Calculations on tetragonal Ba₃Cl₂O₅Sc₂ (space group I4/mmm, tetragonal) with r2SCAN meta-GGA yield a net magnetic moment μ of 0.00 μB per atom. With r2SCAN meta-GGA, we obtain for CoGa2O4 (space group Fd-3m) a net magnetic moment μ of 0.00 μB per atom.